PBE0-D3(BJ)/SMD//B3LYP-D4 with no outer waters predicts that the reaction [Hf(OH)2(H2O)6]²⁺ + C2H8O7P2 ⇌ [Hf(C2H6O7P2)(H2O)6]²⁺ + 2 H2O in aqueous solution (ligand, in any protonation state: 1-hydroxyethane-1,1-diphosphonate) (remark: not checked against measurements, and ωB97M-V/SMD's mean absolute error on binding constants is 8.1 log units) has a logarithm of the equilibrium constant (log_10 K) at 25 °C of 18.5.